VTi₂SiC₄ in P3m1; GFN1-xTB (tight binding); volume: 11.2 Å³/atom
Ca₂Mg₂AsS₂Cl in Imm2; DFT-LDA; mean electronic relative permittivity: 6.222; long-wavelength refractive index (mean over directions): 2.494
ordered Ga₀.₄Al₀.₆P₀.₄As₀.₆ in R3m; rSCAN; formation energy: -0.60 eV/atom
CuNiO₂ in C2/m; r2SCAN meta-GGA; lattice constant a: 5.048 Å; lattice constant b: 2.914 Å; lattice constant c: 5.857 Å; density: 6.207 g/cm³; mean distance to the nearest neighbour: 1.844 Å; mean distance from Ni to its 6 nearest neighbours: 1.957 Å
AgZn₂I₅ in P1; MACE-MPA-0+D3(BJ) (machine-learned potential); shear modulus (Hill average): 6.49 GPa; Young's modulus (Hill average): 16.59 GPa; highest zone-centre vibration of the computed cell: 198.4 cm⁻¹; Poisson's ratio (Hill average): 0.278; longitudinal speed of sound in a polycrystal: 2.043 km/s; transverse speed of sound in a polycrystal: 1.132 km/s
Y₃Ru₂Ni in P4/mmm, +2% biaxial strain in the (110) plane, other dimensions held; r2SCAN meta-GGA; density of states within about 0.2 eV of the Fermi level: 0.446 states/eV per atom; energy relative to the unstrained cell: 11.24 meV/atom; mean in-plane stress, positive in tension: 4.380 GPa
Rh₂In₃ in P3̄m1, -2.4% uniaxial strain along [0001], other dimensions held; HISS; lowest optical phonon at the zone centre (negative if imaginary): 111.2 cm⁻¹
hexagonal ZrO in P-62m, +1.6% uniaxial strain along [1-100]; DFT (PBEsol) (remark: without LO-TO splitting); highest zone-center phonon: 523 cm-1
Rb₂Mg₃SiAs₄ in C222; DFT (PBEsol); bulk modulus: 25 GPa
Pt₄Pd₅Au₃ in Cm; PET-OMAD-S (machine-learned potential); transverse speed of sound in a polycrystal: 1.632 km/s; elastic Debye temperature: 221.6 K
SrNbO₃ in R3̄c; r2SCAN meta-GGA (remark: doubtful: two programs disagree under PBEsol); reflectance at 589 nm: 59.96 %; refractive index at 589 nm: 0.211; extinction coefficient at 589 nm: 0.799
Hf₂MoSiC₄ in P3m1; optB88-vdW; volume: 13.8 Å³/atom